| Crystal | Space group | Functional | Volume [Å³/atom] |
|---|---|---|---|
| trigonal Mg20Sb13 | P-3 | r2SCAN+rVV10 | 26 |
| hexagonal Ta3C2N | P63/mmc | r2SCAN | 11 |